Computed values

- low-density a-InGaZnO4 model with ρ = 5.53 g·cm⁻³, O atom (bonded to 1 In, 1 Ga and 1 Zn; 2.82 Å from the defect) at an O vacancy holding two H (charge 0; as two H on metals; the missing O was bonded to 1 In, 1 Ga and 1 Zn; nearest metals Zn at 2.6 Å, In at 2.6 Å, Ga at 2.7 Å, Zn at 2.9 Å and Zn at 3.2 Å): LAK on r2SCAN geometries (remark: such values missed their lab check; a learned potential made the glass) NQCC C_Q for ¹⁷O 4.50 MHz